Calculated properties

PBE0@PBE run on GaInSeTe, 2D form, double layer, interlayer rotation 180°, Se at the In top site finished: computed direct band gap = 1.454 eV
HSE06 run on LuTlPI, sheet, two layers, parallel, Tl over Lu (remark: doubtful: the run may have ended in a false, metastable or unconverged electronic or spin state) finished: computed direct band gap = 2.619 eV
HSE06 run on MoSe₂, 2D form, double layer, 180° relative rotation, Se facing a hollow of the other layer finished: computed direct band gap = 2.098 eV
r2SCAN+rVV10 run on ScSbTe₃, 2D form, two monolayers in the same orientation, tellurium above antimony (remark: doubtful: the gap is so narrow that the bands may be crossed or inverted) finished: computed direct band gap = 0.075 eV